Computed values

Ni5Ag4 in I4/mmm, on the lattice of Pd5Ag4
functional: PBEsol+DMFT
largest lasting moment of a d shell in the paramagnet: 0.585 μB
largest instantaneous moment of a d shell: 1.033 μB
mass enhancement of the quasiparticles: 3.881

Co5RuCu in I4mm
functional: SevenNet-0 (machine-learned potential)
remark: without LO-TO splitting
highest zone-center phonon: 238 cm⁻¹

CaFeNiSi2 in I-4m2
functional: r²SCAN
theoretical band gap: 0.00 eV

Ta2WMoN4 in P3m1, at 4 GPa
functional: r²SCAN
volume: 10.3 Å³ per atom

ordered In0.5Ga0.5Sb in Cmmm
functional: mBEEF
density of states within about 0.2 eV of the Fermi level: 0.495 states/eV per atom

Pt4Ni3PdAu4Al4 in I4mm, on the lattice of Pt4Ni3PdAu4Ga4
functional: LDA
density of states within about 0.4 eV of the Fermi level: 0.368 states/eV per atom

GeSiO3 in P2/c, on the lattice of SnSiO3
functional: GGA-PBEsol
lowest optical phonon at the zone centre (negative if imaginary): 38.02 cm⁻¹
mean electronic relative permittivity: 3.384
long-wavelength refractive index (mean over directions): 1.839

Nb8AlCo3Mo4 in Pm-3m
functional: LDA
magnetic moment: 0.12 μB per atom

Ba2AuP in R3m
functional: r²SCAN
elastic constant C33: 44.68 GPa
elastic constant C44: 14.44 GPa
Poisson's ratio (Hill average): 0.284
longitudinal speed of sound in a polycrystal: 2.829 km/s
transverse speed of sound in a polycrystal: 1.554 km/s
elastic Debye temperature: 155.0 K

ScMn2Al5 in I4/mmm, -0.8% biaxial strain in the (001) plane
functional: PBEsol+DMFT
largest lasting moment of a d shell in the paramagnet: 2.545 μB
largest instantaneous moment of a d shell: 2.963 μB

NbV2Ge6 in C222, -1.5% biaxial strain in the (010) plane
functional: r²SCAN
longest distance from V to its first shell of neighbours: 2.841 Å
strain normal to the (010) plane: 0.763 %

TaMoO5 in P4/nmm
functional: AM05
density of states within about 0.4 eV of the Fermi level: 0.352 states/eV per atom

InAlPAs in Pmm2, at 6 GPa
functional: AM05
hole mass (harmonic mean over directions): 0.223 m_e

Li4FeP2 in Immm
functional: MACE-MPA-0 (machine-learned potential)
bulk modulus: 16 GPa

YPt2Ge2 in I4/mmm
functional: PET-OMat-S (machine-learned potential)
highest zone-centre vibration of the computed cell: 263.6 cm⁻¹

MgZrTe2 in P63/mmc, at 2 GPa
functional: GGA-PBEsol
volume: 23.9 Å³ per atom

Y2FeC2 in C2/m, +1.5% biaxial strain in the (001) plane
functional: GGA-PBEsol
lattice constant a: 10.93 Å
lattice constant b: 5.045 Å
lattice constant c: 6.553 Å
density: 5.558 g/cm³
mean distance to the nearest neighbour: 2.070 Å
shortest distance from C to its first shell of neighbours: 1.849 Å

Sb2S2Se in Immm
functional: r²SCAN
median energy of the optical transitions: 1.793 eV

MnP-type RuP, at 12 GPa
functional: r²SCAN
longest distance from P to its first shell of neighbours: 2.677 Å
change in volume: -5.076 %

Zr2NiPd in Pmc21
functional: GGA-PBEsol
formation energy: -0.55 eV per atom

CH6BF4N3 in R3m
functional: r²SCAN+D3(BJ)
electron effective mass: 2.31 electron masses

Ru3Ge in Fm-3m
functional: WC
formation energy: 0.18 eV per atom

ZrMnRhGe in F-43m
functional: revPBE0
volume: 14.7 Å³ per atom

InY2Al4N7 in R3m
functional: rSCAN
theoretical band gap: 1.85 eV